Calculated properties

Compound & Space group & Case & Method & Calculated bandgap [eV] \\
\hline
tetragonal Ni$_{2}$RuW & I4/mmm & (100) surface, 5.4 Å thick layer & DFT (PBEsol) & 0.00 \\
tetragonal Rh$_{5}$Sc$_{4}$Zr & P4/mmm & (110) surface, 4.5 Å thick layer & optB88-vdW & 0.00 \\